DFT results

Calculations on Al1 O12 Rb2 Te3 (space group R-3m, #166) with DFT-r2SCAN yield a formation energy per atom of -1.53 eV per atom. Calculations on the Hf-Zr-V compound HfZrV4 (space group F222, #22) with DFT-r2SCAN yield a theoretical electronic band gap of 0.00 eV.